First-principles data

| formula | system | method | Bader charge of O (one atom 1.2 Å from the defect's centre) [e] | Bader charge of O (one atom 1.6 Å from the defect's centre) [e] | Bader charge of O (one atom 2.5 Å from the defect's centre) [e] | Bader charge of O (one atom 2.6 Å from the defect's centre) [e] | Bader charge of Si (one atom 2.7 Å from the defect's centre) [e] | Bader charge of Si (one atom 2.9 Å from the defect's centre) [e] |
|---|---|---|---|---|---|---|---|---|
| α-quartz silica | H_{i}–Mg_{Si}, net charge -1 e | r2SCAN | -1.51 | -1.58 | -1.59 | -1.59 | 3.23 | 3.21 |